{"formula": "a-SiO2 terminated by OH at an areal density of 4.1 nm⁻²", "case": "band of the bend of OH bonded to Si (mixed with the antisymmetric Si-O stretch of O bonded to two Si; the 2nd highest in wavenumber of 3 such; one mode per cell) at the reacting site before the step O-H* + O-SiMe2(NMe2)* → (O)2SiMe2* + HNMe2 (earlier: SiMe2(NMe2)2 binds at O-H and loses NMe2 as HNMe2), 1.5 nm² per periodic cell", "xc": "rev-vdW-DF2", "remark": "such values missed their lab check in r2SCAN+rVV10; one small patch, and a learned potential made the glass", "harmonic wavenumber [cm-1]": 1104}
{"formula": "diamond cubic Si", "sg": "Fd-3m", "case": "interstitial Li next to interstitial O, charge +1, Cs symmetry, local vibrational mode: the 3rd highest of 4, mainly a stretch of O-Li", "xc": "DFT-r2SCAN", "harmonic wavenumber [cm-1]": 565, "harmonic wavenumber (64-site cell, one k-point) [cm-1]": 573, "harmonic wavenumber (¹⁸O in place of ¹⁶O at the defect's O) [cm-1]": 558}